HSE06 run on HfSn4SSe9, Cl replacing Se (site 2 of 9) in a sheet, 1 out of 18 finished: theoretical maximum gap around the Fermi energy = 0.902 eV, theoretical HOMO-LUMO energy gap ΔEHL = 0.000 eV
HSE06 run on MgAgCl3 (R-3) finished: theoretical maximum gap around the Fermi energy = 4.548 eV, theoretical HOMO-LUMO energy gap ΔEHL = 4.548 eV